Simulation summary

## intermetallic FePd2Au(110) (space group P4/mmm), 5.9 Å film
PET-OMat-S (machine-learned potential) results
surface energy per unit area: 1.4 J/m^2

## intermetallic LaIn6(100) (space group P4/nbm), 9.8 Å film
PBEsol results
surface energy per unit area: 0.8 J/m^2